We ran ωB97M-V//r²SCAN+rVV10 on the reaction F* + Hf(MeCp)2Me(OMe) → OMe* + Hf(MeCp)2MeF (Hf(MeCp)2Me(OMe) = methoxo(methyl)bis(methylcyclopentadienyl)hafnium) on amorphous SiO2 with 4.1 F per nm² (1.45 nm² cell) (remark: not checked against measurements; one patch of a glass that a learned potential made; the slab has a lower form) and found that its reaction energy to the adsorbed products, relative to the separated reactants is -1.00 eV, its ΔE, separated reactants → separated products is -0.26 eV and its energy required to desorb the gaseous product is 0.74 eV. When the reaction [C7H8N]* + HfCl4 → Cl* + [C7H8N]HfCl3 at a full inhibitor layer of p-toluidine (bound by toluidine + OH* → C7H8N* + H2O; 4.2 per nm²) on amorphous HfO2 with 6.7 OH per nm² (1.19 nm² cell) is calculated with r²SCAN+rVV10 (remark: not checked against measurements; one patch of a glass that a learned potential made), the reaction energy to the adsorbed products, relative to the separated reactants is -0.18 eV and the ΔE, separated reactants → separated products is 0.63 eV.